Calculations on NaTiS2 in P-3m1 with HISS yield a density of states within about 0.4 eV of the Fermi energy of 0.426 states/eV per atom. In experiments on WS2 (C7, P63/mmc), the formation enthalpy is -259.4 kJ/mol (298.15 K). With r²SCAN+D3(BJ), we obtain for rhombohedral WS2 a formation energy from the elements of -1.0 eV/atom. Calculations on NbVFe in P4/mmm (1 + 1 superlattice) with SevenNet-0 (machine-learned potential) yield a G_VRH of 37.36 GPa, an aggregate Young's modulus Y (VRH) of 105.1 GPa, a νH of 0.407, an aggregate compressional wave velocity VP of 5.472 km s⁻¹, a polycrystalline shear wave velocity of 2.169 km s⁻¹ and an elastic Debye temperature θD of 304.2 K. In the lab, Ag0.5Au0.5 (alloy, Fm-3m) shows a formation enthalpy of -0.95 kcal/mol, or -0.0412 eV/atom (solid solution). Calculations on AuAg in R-3m with vdW-DF-C09 yield a formation energy from the elements of 0.0 eV/atom. With DFT (PBEsol), we obtain for In3Ga3As2Sb4 in C222 (periodic 2/2 multilayer) a density of states within about 0.4 eV of the Fermi energy of 0.414 states/eV per atom. With r²SCAN-L, we obtain for WPt4 in I4/m (remark: doubtful: it includes the strain energy of another functional's geometry) a formation energy from the elements of -0.2 eV/atom. With SCAN, we obtain for Zr4Ta2BiSb in P4/mmm (periodic 1/1 multilayer) a calculated VBM–CBM gap of 0.0 eV. With DFT-LDA, we obtain for PtGeSe in P213 (remark: doubtful: it includes the strain energy of another functional's geometry) a formation energy from the elements of -0.6 eV/atom. With r2SCAN meta-GGA, we obtain for La2Rh2Pd2BiSbAs2 in P21/m (2 + 2 superlattice) an average distance between Sb and its 5 nearest neighbours of 2.657 Å and an average distance between Bi and its 5 nearest neighbours of 2.765 Å. Calculations on CaYSe2 in P4/mmm with r2SCAN meta-GGA yield a density of states within about 0.4 eV of the Fermi energy of 0.309 states/eV per atom. With MACE-MPA-0 (machine-learned potential), we obtain for Sc3TiNiPt in P4/mmm (1 + 1 superlattice) a formation energy from the elements of -0.5 eV/atom. With DFT (PBEsol), we obtain for AgAuIn2 in Pmc21 (1 + 1 superlattice) a cell volume per atom of 21 Å^3/atom. With SevenNet-0 (machine-learned potential), we obtain for Pb2SeS in R-3m (periodic 2/2 multilayer) a formation energy from the elements of -0.6 eV/atom. Calculations on NbPtSi in Pnma with TM yield a density of states within about 0.4 eV of the Fermi energy of 0.562 states/eV per atom. With HSE06 hybrid DFT, we obtain for ZnSiSbAs in I212121 (periodic 1/1 multilayer) a calculated VBM–CBM gap of 1.1 eV. With DFT (PBEsol), we obtain for KRbGd2Se2S2 in Pm (periodic 2/2 multilayer) a polycrystalline shear wave velocity of 2.260 km s⁻¹ and an elastic Debye temperature θD of 245.9 K. With HSE06 hybrid DFT, we obtain for BaPbTi2O6 in P4mm (periodic 2/2 multilayer) a D_calc of 6.992 g cm⁻³, a mean nearest-neighbour (NN) spacing of 2.039 Å, a unit-cell edge length a of 3.918 Å, a length of lattice vector c of 16.59 Å, an average distance between Pb and its 8 nearest neighbours of 2.695 Å and an average distance between Ba and its 8 nearest neighbours of 2.763 Å. Calculations on Ba4SbBiO in I4mm with DSH yield a calculated VBM–CBM gap of 1.2 eV. With r2SCAN meta-GGA, we obtain for Ir2GaGe in P21/c (2 + 2 superlattice) a formation energy from the elements of -0.4 eV/atom. Calculations on Y2Co4SiGe in Amm2 (periodic 1/1 multilayer) with SevenNet-0 (machine-learned potential) yield a compression modulus of 135 GPa. Calculations on BaSrCd2Sb4 in P4mm (1 + 1 superlattice) with PET-OMAD-S (machine-learned potential) yield a cell volume per atom of 30 Å^3/atom. With MACE-MPA-0 (machine-learned potential), we obtain for Pd2Pb2SeS in P21 (periodic 4/4 multilayer) a G_VRH of 14.93 GPa, an aggregate Young's modulus Y (VRH) of 41.30 GPa, a νH of 0.383, an aggregate compressional wave velocity VP of 2.933 km s⁻¹, a polycrystalline shear wave velocity of 1.278 km s⁻¹ and an elastic Debye temperature θD of 152.6 K. With PET-OMat-S (machine-learned potential), we obtain for Nb2SeS in Pmm2 (periodic 3/3 multilayer) a formation energy from the elements of -0.7 eV/atom. Calculations on LaCN2Cl in P21/m with r2SCAN meta-GGA yield a formation energy from the elements of -1.5 eV/atom. Calculations on SrCaIr2O6 in Amm2 (periodic 1/1 multilayer) with OFR2 yield a density of states within about 0.4 eV of the Fermi energy of 0.496 states/eV per atom. With r2SCAN meta-GGA, we obtain for La2NiPtCu4 in Pm (periodic 1/1 multilayer) a density of states within about 0.4 eV of the Fermi energy of 0.487 states/eV per atom. With PET-OMat-S (machine-learned potential), we obtain for Ba4Pt2AuZn in P-6m2 a formation energy from the elements of -0.6 eV/atom. Calculations on Nb5V5Pd2 in Pmmm (periodic 1/1 multilayer) with WC yield a reflectance at 589 nm of 62.99 %, a refractive index at 589 nm of 3.071, an optical constant k at λ = 589 nm of 4.077, a refractive index at 193 nm of 0.824 and an optical constant k at λ = 193 nm of 2.496. With DFT (PBEsol), we obtain for RbGdSeS in P2/m an average distance between Rb and its 6 nearest neighbours of 3.355 Å. Calculations on B2 MoW (periodic 1/1 multilayer) with optB88-vdW yield an elastic Debye temperature θD of 398.4 K. Calculations on Pd2AlCu in Pmma (periodic 4/4 multilayer) with r2SCAN meta-GGA yield an average distance between Al and its 8 nearest neighbours of 2.613 Å. With HSE06 hybrid DFT, we obtain for AlGaSe3 in Pmm2 (1 + 1 superlattice) a calculated VBM–CBM gap of 1.9 eV.